{"compound": "the reaction RhCp(CO)2* → Rh(cyclo[CCHCHCHCH])(CO)2* + H* on Rh(211) precovered with 11.2 H per nm²", "system": "1.78 nm² cell", "method": "harmonic transition-state theory on r2SCAN+rVV10//rev-vdW-DF2", "remark": "the same calculation in rev-vdW-DF2 missed its lab check on clean surfaces' barriers; the barrier may be too low, as DFT didn't follow the whole path; DFT didn't follow the whole path; the saddle is mainly another motion than the bond's breaking; the slab's lower magnetic state isn't used; may be too fast, as any rise to the separated fragments isn't counted", "log10 of the reactive sticking probability at 300 °C, assuming no blocking by the layer": 0.0}
{"compound": "reaction chd* → cyclo[CH2CHCHCHCHCH]* + H* on Ru(0001) precovered with 1.3 PhEt per nm²", "system": "1.59 nm² cell, PhEt: ethylbenzene, chd: 1,3-cyclohexadiene", "method": "harmonic transition-state theory on optB88-vdW//rev-vdW-DF2", "remark": "the same calculation in rev-vdW-DF2 missed its lab check on clean surfaces' barriers; any barrier to entering the layer is left out; may be too fast, as any rise to the separated fragments isn't counted", "log10 of the reactive sticking probability at 300 °C, assuming no blocking by the layer": 0.0}
{"compound": "bond-breaking step CH3OH* → CH2OH* + H* on oxygen-precovered molybdenum (110), 10.7 O nm⁻²", "system": "1.12 nm² cell", "method": "harmonic transition-state theory on r2SCAN+rVV10//rev-vdW-DF2", "remark": "the same calculation in rev-vdW-DF2 missed its lab check on clean surfaces' barriers; the layer has a lower arrangement that the search missed; any barrier to entering the layer is left out", "log10 of the reactive sticking probability at 300 °C, assuming no blocking by the layer": -3.9}